Computed values

hybrid DFT (HSE06) run on BiMo4Nb7O32 [P1] finished: net magnetization = 0.0 μB per atom
DFT (r2SCAN) run on Cr2Ge3O18Sr6W [P-3m1] finished: shear modulus = 116 GPa, E = 287 GPa
DFT (PBEsol) run on Ba2Nb4O7 [I4/mmm], (001) surface plane finished: work function = 1.3 eV
hybrid DFT (HSE06) run on ordered Ga0.5Al0.5Se0.5S0.5 [P63mc] finished: calculated min. direct gap = 2.95 eV, calculated band gap with SOC = 2.13 eV
DFT (r2SCAN) run on Al6IrLi3Ru2 [P-3m1] finished: volume = 13 Å³ per atom
DFT (r2SCAN) run on Pb2Pt5Sc [I4/mmm] finished: density ρ = 14.42 g/cm^3, E_hull (compound itself excluded from the hull) = 90 meV atom⁻¹, cohesive energy Ec = 5.38 eV per atom, density of states at the Fermi level = 0.56 per eV per atom
DFT (r2SCAN) run on Ru3Sb [P63/mmc], (10-10) surface plane finished: E_surf = 1.1 J/m2
DFT (r2SCAN) run on Bi2Pd15Y3 [P63/mmc], NSP calculation finished: E_form = -0.6 eV per atom
r2SCANh run on In15O48Pb2Y15 [P1] finished: calculated band-gap energy = 2.8 eV
DFT (r2SCAN) run on Ba8Hf3O24ScTa4 [P4/mmm] finished: shear modulus = 99 GPa, E = 249 GPa
r2SCAN+U run on barium iron tantalate [Fm-3m] finished: E_form = -3.0 eV per atom
r2SCAN+rVV10 run on Ba2O7Ta2 [I4/mmm] finished: volume = 15 Å³ per atom
DFT (r2SCAN) run on LaAsO4 [I41/a] (remark: with most of the surface rearranged) finished: elongation of the equilibrium crystal habit = 1, degree of flatness of the equilibrium particle shape = 1.18, Wulff area ratio A_{hkl}/A_total for the dominant form = 59 %, surface energy weighted by Wulff facet area fractions = 0.88 J/m2, energy of formation for a particle 5 nanometres in size = -2.499 eV per atom, sphericity of the equilibrium crystal shape = 0.92
SCAN run on α-PbO2-type GeO2 [Pbcn] finished: density ρ = 6.32 g/cm^3 [experiment: GeO2 (amorphous): density 3.65 g/cm³ (293 K)]
PBEsol, at the ground state's structure run on BaCaO4Si [Pnma] finished: Ce(III) 5d level depth below EC (est.) = 1.13 eV
DFT (r2SCAN) run on FeMn15N20V4 [P-4] finished: shear modulus = 56 GPa, E = 149 GPa